Simulation summary

We ran HSE06 on orthorhombic Nb$_2$Si$_2$CGe$_3$ (Cmm2) and found that its calculated band gap E$_g$ is 0.0 eV.